Calculated properties

With PBEsol, we obtain for In diffusion along the coincidence interface between Rh (111) and the O-terminated (0001) face of α-quartz SiO₂ (commensurate 13:4 interface supercell, rotated 13.9°, SiO₂ strained -1.5%/-1.5%) (remark: the same calculation in r2SCAN missed its lab check; an idealized interface; metastable, as the host can rebuild around the defect) a segregation energy from the Rh lattice interior, most stable bulk site as reference (negative = stable segregation) of -1.36 eV.
Calculations on grain boundary diffusion of Ta along the Σ5 (210)[001] symmetric tilt grain boundary in fcc Rh with r2SCAN (remark: this method missed its lab check) yield a segregation energy from the Rh lattice interior, most stable bulk site as reference (negative = stable segregation) of -0.10 eV.